First-principles data

tetragonal ordered CoGa0.5Al0.5(110) surface [#123], 4.0 Å thick / PBEsol / WF 4.9 eV